Computed values

compound; symmetry; case; method; remark; substitution energy [eV]
InYMg; P31m; manganese on the magnesium site (Mn_Mg), 1/9 substitution; HSE06; -; 0.30
Ru6GeSi5; Pmmm; Co substituting for Ru (14-fold site), 1 in 12; PET-OMat-S (machine-learned potential); -; 0.78
Rh2NiGa3; P4/mmm; Al substituting for Ga (14-fold site), 1 in 12; LDA; doubtful: it includes the strain energy of another functional's geometry; -0.68
sanmartinite (WZnO4); -; calcium on the zinc site (Ca_Zn), 1/4 substitution; HSE06; -; -3.69
CuKRbAs; P21/m; barium on the rubidium site (Ba_Rb), 1/8 substitution; PET-OMAD-S (machine-learned potential); -; -0.42
Ni9Zn2Sb; P4/mmm; As substituting for Sb, 1 in 4; r2SCAN+rVV10; -; -0.14
beta-Si3N4; P63/m; iridium on the silicon site (Ir_Si), 1/18 substitution; PBEsol; -; 7.55
kesterite SnZnCu2Se4; -; tellurium on the copper site (Te_Cu) (site 1 of 2), 1/8 substitution; PBEsol; -; 2.02
rock-salt ScP; Fm-3m; Te substituting for P, 1 in 27; LDA; doubtful: it includes the strain energy of another functional's geometry; 0.56
PbKF2Br; C2/c; barium on the potassium site (Ba_K), 1/6 substitution; r2SCAN; -; -0.27
AlPS3Se; P1; Hg substituting for Al, 1 in 6; LDA; doubtful: it includes the strain energy of another functional's geometry; 3.05
Ta3AlC2; P63/mmc; Li substituting for Al, 1 in 8; r2SCAN; doubtful; 1.51
NH4At; P-43m; oxygen on the nitrogen site (O_N), 1/8 substitution; r2SCAN+rVV10; -; 3.83
MgCaLi2Cl6; R3; antimony on the magnesium site (Sb_Mg), 1/4 substitution; AM05; doubtful: it includes the strain energy of another functional's geometry; 4.90
ZnCuPtTa; F-43m; nickel on the platinum site (Ni_Pt), 1/8 substitution; HSE06; -; 1.39
ordered Ga0.75Al0.25N; Pmm2; oxygen on the nitrogen site (O_N) (next to 1 Al and 3 Ga), 1/16 substitution; r2SCAN; -; -0.43
D022 Al3Ti; -; indium on the titanium site (In_Ti), 1/16 substitution; HSE06; -; 3.08
Magnéli phase Ti6O11; P-1; fluorine on the oxygen site (F_O) (site 1 of 11), 1/22 substitution; PBEsol; doubtful; 0.52
2H-NbSe2; P63/mmc; As substituting for Se, 1 in 16; PET-OMat-S (machine-learned potential); doubtful: it includes the strain energy of another functional's geometry; 1.62
HfS3; P21/m; zirconium on the hafnium site (Zr_Hf), 1/12 substitution; rev-vdW-DF2; -; -0.13
Sc5Ge3; Fmmm; zirconium on the scandium site (Zr_Sc) (14-fold site), 1/20 substitution; r2SCAN; -; 0.40
AlIn6PSb6; P1; cadmium on the indium site (Cd_In) (site 3 of 3), 1/12 substitution; HSE06; doubtful: the cell isn't fully relaxed; 0.77
Nb5Ba2O9; P4/mmm; cadmium on the niobium site (Cd_Nb) (5-fold site), 1/10 substitution; PET-OMat-S (machine-learned potential); -; 2.66
InScLa2O6; P21/c; lead on the indium site (Pb_In), 1/4 substitution; WC; doubtful: it includes the strain energy of another functional's geometry; 2.89